DFT results

With DFT-r2SCAN, we obtain for YAu2GaAl (space group P4/nmm, #129) a reflectance R at λ = 589 nm of 53.30 %, an index of refraction n for 589 nm light of 2.000 and an Im(ñ) at 193 nm of 2.116. With vdW-DF-cx, we obtain for Cs4F3Br (space group Pmmm) (remark: doubtful) a hole conductivity effective mass (directional harmonic mean) of 0.959 m_e. With DFT-r2SCAN, we obtain for LaCe2Fe3Ge9 (space group Fmm2, #42) (+1.5% (001) biaxial strain) an average DOS within approximately ±0.4 eV of the Fermi level of 1.217 states/eV per atom, an E_strain of 5.079 meV atom⁻¹ and a mean in-plane stress σ∥ (positive = tensile) of 2.824 GPa. With DFT-PBEsol, we obtain for TiCuB (space group P-3m1) a ΔEf of -0.47 eV/atom. Calculations on Ru2FeAl (space group Fm-3m, #225) (ferromagnetic alignment) with DFT-HSE06 yield a net magnetic moment μ of 0.81 μB/atom. Calculations on ZrIr8 (space group I4/mmm) with LAK yield an average DOS within approximately ±0.2 eV of the Fermi level of 1.069 states/eV per atom. With DFT-PBEsol, we obtain for Zr3In2Ga (space group P4/mmm) (-0.75% uniaxial strain along [100]) an average DOS within approximately ±0.2 eV of the Fermi level of 0.726 states/eV per atom, an E_strain of 0.567 meV atom⁻¹ and a uniaxial stress (tension positive) of -1.023 GPa. With DFT-PBEsol, we obtain for Ti3Ni4 (space group R-3, #148) (P = 12 GPa) an average DOS within approximately ±0.4 eV of the Fermi level of 0.856 states/eV per atom. With vdW-DF2, we obtain for NiCo6Ge (space group P-6m2, #187) (-1.5% (0001) biaxial strain) an average DOS within approximately ±0.2 eV of the Fermi level of 1.309 states/eV per atom, a spin polarization around the Fermi energy of -70.80 %, a largest local spin magnetic moment μ_spin of 1.515 μ_B, an E_strain of 5.344 meV atom⁻¹ and a mean in-plane stress σ∥ (positive = tensile) of -4.985 GPa. Calculations on LaGdNi4Ga2 (space group P-6m2, #187) with DFT-r2SCAN yield an incompressibility of 94 GPa. Calculations on C4H12Si (space group Pnma) (at 2 GPa) with DD-PBE0 yield a theoretical band gap Eg of 9.64 eV. With PET-OMat-S (machine-learned potential), we obtain for MgCd3S2TeSe (space group Pm, #6) a VRH shear modulus G of 15.33 GPa, a VRH-averaged elastic modulus E of 41.28 GPa, a νH of 0.347, a speed of sound (longitudinal, polycrystalline) of 3.779 km/s, a transverse sound velocity vt of the polycrystalline aggregate of 1.830 km/s and an elastic Debye temperature θD of 200.1 K. Calculations on FeSi-type chromium monogermanide (uniaxial strain ε = -0.75% along [111]) with DFT-HSE06 (remark: doubtful: the cell isn't fully relaxed) yield a volume per atom of 13.9 Å^3/atom. With DFT-r2SCAN, we obtain for PbCdTe2 (space group P3m1, #156) a volume per atom of 40.9 Å^3/atom. With SevenNet-l3i5 (machine-learned potential), we obtain for Ta2V2HfCr7Mo4 (space group I-42m) an incompressibility of 227 GPa. Calculations on wurtzite ZnO (space group P63mc) (+1.5% shear strain between [11-20] and [1-100]) with TPSSh yield a theoretical band gap Eg of 1.70 eV. When unstrained ZnO (hexagonal, P63mc) is measured, the band gap is 3.35 eV. With DFT-HSE06, we obtain for Ru3Al2Si (space group Cmmm, #65) (+4.5% (100) biaxial strain) a theoretical band gap Eg of 0.00 eV. Calculations on In3BN2P2 (space group P3m1) (at 3 GPa) with DFT-HSE06 yield an average DOS within approximately ±0.2 eV of the Fermi level of 0.052 states/eV per atom. Calculations on Mo2Ru3Co3 (space group Amm2, #38) with TM yield an average DOS within approximately ±0.2 eV of the Fermi level of 0.814 states/eV per atom. Calculations on Y5Ga3N8 (space group C222, #21) with DFT-HSE06 yield an absorption edge at α = 10 μm⁻¹ of 3.078 eV, a reflectance R at λ = 589 nm of 24.64 %, an index of refraction n for 589 nm light of 2.971, an Im(ñ) at 589 nm of 0.002, an index of refraction n for 193 nm light of 2.456 and an Im(ñ) at 193 nm of 1.391. With DFT-r2SCAN, we obtain for Cs2RbAsF6 (space group Fm-3m, #225) a volume per atom of 20.9 Å^3/atom. Calculations on Co2TiCu2 (space group R-3m, #166) with SevenNet-0 (machine-learned potential) yield a frequency of the lowest Γ-point optical mode (negative values denote imaginary frequencies) of 53.69 1/cm. Calculations on TaAgCu4 (space group F-43m, #216) with DFT-PBEsol yield a ΔEf of 0.08 eV/atom. Calculations on MgCu2SiSSe3 (space group Cm, #8) with DFT-HSE06 yield a lattice parameter a of 7.940 Å, a b lattice parameter of 7.968 Å, a c-axis length of 6.671 Å, a density of 4.361 g/cm^3, an average distance from each atom to its closest neighbor of 2.283 Å and a β angle of the conventional unit cell of 126.0 degrees.